First-principles data

When LiTiPtGa (P4/nmm) is calculated with LDA (VWN), the D(E) averaged from about 0.4 eV below to about 0.4 eV above EF is 0.457 states/eV per atom. When LaAg2AlPb (I4mm) (I4mm order with 100% unlike pairs) is calculated with PBEsol, the D(E) averaged from about 0.4 eV below to about 0.4 eV above EF is 0.410 states/eV per atom. When TaMnSe5 (P2_1/m) (ferromagnetic order) is calculated with BEEF-vdW, the D(E) averaged from about 0.4 eV below to about 0.4 eV above EF is 0.318 states/eV per atom, the spin polarization P close to the Fermi level is 52.45 % and the maximum atom-resolved spin moment is 3.553 μ_B. When PdTa2O6 (P4_2/mnm) (using the NiTa2O6 cell parameters) is calculated with r²SCAN (remark: doubtful: a missing or small moment may come from starting with too little spin, or none), the D(E) averaged from about 0.4 eV below to about 0.4 eV above EF is 0.454 states/eV per atom. We ran r²SCAN+D3(BJ) on Nb2Hf2S7Te (Pm) and found that its D(E) averaged from about 0.4 eV below to about 0.4 eV above EF is 0.567 states/eV per atom, its Hill-averaged shear modulus GH is 20.70 GPa, its Hill Young's modulus EH is 53.50 GPa and its Poisson's ratio (Hill) is 0.292. We ran PBEsol on TaGaF3 (Pm-3m) (remark: doubtful: a missing or small moment may come from starting with too little spin, or none) and found that its D(E) averaged from about 0.4 eV below to about 0.4 eV above EF is 1.006 states/eV per atom. When Si9C7 (P3m1) (at p = 4 GPa) is calculated with r²SCAN+rVV10, the D(E) averaged from about 0.4 eV below to about 0.4 eV above EF is 0.187 states/eV per atom. We ran HSE06 on Ca3Mo2O7 (I4/mmm) (on the lattice of Ca3Mn2O7) and found that its D(E) averaged from about 0.4 eV below to about 0.4 eV above EF is 0.285 states/eV per atom. When LaPdZn (Pnma) (+2% uniaxial deformation along [001]) is calculated with HSE12s, the D(E) averaged from about 0.4 eV below to about 0.4 eV above EF is 0.513 states/eV per atom. When IrCr2BiO8 (Cmmm) is calculated with r²SCAN (remark: doubtful), the D(E) averaged from about 0.4 eV below to about 0.4 eV above EF is 0.216 states/eV per atom, the spin polarization P close to the Fermi level is 77.85 % and the maximum atom-resolved spin moment is 2.636 μ_B. When PtRhNiAl3 (Cmmm) is calculated with PBEsol, the D(E) averaged from about 0.4 eV below to about 0.4 eV above EF is 0.404 states/eV per atom and the energy relative to the ordered I4/mmm structure is 5.164 meV/atom. When C14 TiCr2 (-3% biaxial strain parallel to (0001)) is calculated with WC, the D(E) averaged from about 0.4 eV below to about 0.4 eV above EF is 0.811 states/eV per atom.